DFT results

r²SCAN+rVV10 gives Au4S3Sr (space group R-3c, no. 167) an E_f of -0.63 eV per atom.

r²SCAN gives AlH2Mn4Ti4 (space group Cmcm, no. 63) an E_f of -0.28 eV per atom.

r²SCAN gives Lu2O4Zn (space group Cmc21, no. 36) an E_f of -3.09 eV per atom.

r²SCAN predicts that Co2Zn3 (space group P4132, no. 213) has an E_f of -0.07 eV per atom.

r²SCAN predicts that FeIrY (space group Cmcm, no. 63) has an E_f of -0.55 eV per atom.

r²SCAN+rVV10 predicts that Se6Sn2Zr (space group P-31m, no. 162) has an E_f of -0.74 eV per atom.

r²SCAN+rVV10 predicts that Ag3Co3Sb4 (space group I-43d, no. 220) has an E_f of 0.26 eV per atom.

r²SCAN predicts that Fe2Si3Y3 (space group Cmcm, no. 63) has an E_f of -0.64 eV per atom.

r²SCAN+rVV10 gives GePt3Se5 (space group R-3m, no. 166) an E_f of -0.38 eV per atom.

r²SCAN+rVV10 predicts that FeInIrS5 (space group C2/m, no. 12) has an E_f of -0.52 eV per atom.

r²SCAN gives C3Nb2Ta2 (space group C2/m, no. 12) an E_f of -0.69 eV per atom.

r²SCAN predicts that BaMgMoO5 (space group P-1, no. 2) has an E_f of -2.74 eV per atom.